Computed values

When Sr$_2$CaO$_3$ (#164) is calculated with DFT (r2SCAN), the net magnetic moment μ is 0.00 μB/atom. We ran DFT (r2SCAN) on KAsTeO$_6$ (#163) (NSP calculation) and found that its ΔH$_f$ is -1.43 eV per atom. We ran hybrid DFT (HSE06) on Ag$_2$CuAsSe$_4$ (#82) and found that its atomic volume is 24.6 Å³/atom. When CuAl$_3$As$_2$Se$_2$ (#115) is calculated with Boltzmann equation in the hybrid HSE06, the wave-like tunneling fraction of κ$_L$ at 300 K from the Boltzmann transport equation with HSE06 is 0.86 %, the lattice thermal conductivity anisotropy ratio κ$_{max}$/κ$_{min}$ at 300 K (BTE, HSE06) is 2.21, the lowest directional lattice thermal conductivity at 300 K from the Boltzmann transport equation with HSE06 is 5.21 W/(m·K), the phonon ⟨Γ/ω⟩ at 300 K (HSE06, BTE) is 1.16 % and the Tr(κ$_{ph}$)/3 at 300 K at the HSE06 level is 9.41 W/(m·K).